Calculated properties

We ran DFT (LDA) on a neutral Ge vacancy (site 4 of 5) in GeC (R3m) (30-atom cell) (remark: doubtful: the moment doesn't fit the electron count, so bands are partly filled on this k-mesh) and found that its calculated largest E$_{g}$ near the Fermi energy is 1.465 eV and its calculated energy separation between the highest filled and lowest empty states is 0.000 eV.
When a nanosheet of ordered BiSbSe$_{0.25}$S$_{0.75}$Te$_{2}$ is calculated with HSEsol (remark: doubtful), the conduction band minimum below the vacuum level is 4.05 eV.